Calculated properties

fcc zinc metal, (001) facet, 9.6 Å thin film by rSCAN (remark: doubtful: it includes the strain energy of another functional's geometry) -> surface energy 1.03 J/m2; vs experiment: Zn (P63/mmc): mean surface energy 0.83 J/m² (solid-vapor, at the melting point)
orthorhombic RuNiGe2 (Pmn2_1, no. 31), (010) facet, 5.7 Å thin film by PBEsol -> work function 4.59 eV
orthorhombic bismuth orthophosphate (BiPO4) (Cmcm, no. 63), (001) facet, 3.6 Å thin film by PBEsol -> mean distance to the nearest neighbour 1.659 Å, distance between the film's outermost nuclei 2.461 Å, shortest distance between two atoms 1.542 Å
orthorhombic Zn3S2Se (Imm2, no. 44) by r²SCAN -> lattice constant a 3.875 Å, lattice constant b 11.63 Å, lattice constant c 5.473 Å, density 4.568 g/cm³, mean distance to the nearest neighbour 2.349 Å, shortest distance between two atoms 2.332 Å
Li6VCl8 Suzuki phase by PBEsol -> largest spin moment on one atom 2.479 μB
orthorhombic indium monoantimonide (InSb) (Cmcm, no. 63) by PBE -> density of states within about 0.4 eV of the Fermi level 0.409 states/eV per atom
monoclinic SnSi3CGe3 (Cm, no. 8) by PBEsol -> volume 19.7 Å³/atom
orthorhombic CaCdS2O8 (Amm2, no. 38) by PBEsol -> volume 12.4 Å³/atom
monoclinic Ga3AlN3P (Cm, no. 8), Zn dopant on a Ga site (site 3 of 3), 8.33% Zn doping by r²SCAN -> lattice constant a 12.44 Å, lattice constant b 3.250 Å, lattice constant c 5.819 Å, mean distance from the doped site to its 4 nearest neighbours 2.114 Å, change in volume per atom -0.811 %
wurtzite InP (P63mc), (11-20) surface, 8.4 Å film by r²SCAN -> electron affinity 3.76 eV; vs experiment: InP (F-43m): electron affinity 4.38 eV (p-type)
trigonal Sn5SiGe6 (P3m1, no. 156), neutral Sn-site vacancy (site 1 of 5), supercell size: 36 atoms, reference: pure elements by SevenNet-l3i5 (machine-learned potential) -> defect formation energy 1.57 eV
rutile germanium(IV) oxide (P4_2/mnm, no. 136), (110) facet, 12.7 Å thin film by PBE -> surface energy 0.77 J/m2
orthorhombic HfSnS4 (Imma, no. 74), (110) facet, 5.1 Å thin film by PBEsol -> electron affinity 4.89 eV
trigonal Si3CGe2 (P3m1, no. 156), neutral Ge antisite on the Si site (next to 1 C), 24-atom supercell by PBEsol -> mean outward shift of the defect site's first shell of neighbours 0.051 Å, largest shift of a host atom 0.058 Å
Bi3SbSe2Te4 (Cm) by PET-MAD-S 1.6 (machine-learned potential) -> energy of formation -0.29 eV/atom
Cd2ZnTe3 (I-4m2), (100) surface, 4.5 Å film by PBEsol -> surface energy 0.25 J/m2
tetragonal CaZn2Ge2 (P4/nmm, no. 129), (100) facet, 8.5 Å thin film by PBEsol -> work function 3.95 eV
TiPtSi (Pnma), neutral Pt-on-Ti antisite, 24-atom cell, from the pure elements by r²SCAN -> defect formation energy 2.01 eV
rhombohedral Ge9Sn (R3m, no. 160), neutral Ge-site vacancy (site 4 of 9), tin-rich, 30 atoms/cell by PBEsol (remark: doubtful) -> defect formation energy 2.45 eV
α-aluminum(III) oxide, W dopant on an Al site, substitution level 1/16 by PBE0@PBE -> calculated gap between filled and empty levels 4.073 eV, net spin moment of the cell 3 μB, largest spin moment on one atom 2.061 μB
rhombohedral Bi2SSeTe (R3m, no. 160), two-dimensional crystal, layer number N = 1 by HSE06@PBE (remark: doubtful) -> electron affinity 4.38 eV
tetragonal CoNiAl2 (P4/mmm, no. 123) by PBE -> density of states within about 0.2 eV of the Fermi level 0.458 states/eV per atom, mean Fermi velocity 4.918 10⁵ m/s, spin polarisation near the Fermi level 21.20 %, largest spin moment on one atom 0.533 μB
rhombohedral CoNiSi4 (R-3m, no. 166), neutral Ni antisite on the Si site (4-fold site), supercell size: 24 atoms, reference: pure elements by PBE -> defect formation energy 0.78 eV
B1 magnesium selenide, (110) facet, 9.7 Å thin film by PBE -> mean distance to the nearest neighbour 2.657 Å, distance between the film's outermost nuclei 7.921 Å, shortest distance between two atoms 2.585 Å